{"formula": "Ba2AgCu", "sg": "R3m", "xc": "r2SCAN meta-GGA", "enthalpy of formation [eV atom⁻¹]": -0.13}
{"formula": "AlPtMoTi", "sg": "Pmmm, no. 47", "xc": "SevenNet-0 (machine-learned potential)", "average volume per atom [A^3/atom]": 15.1}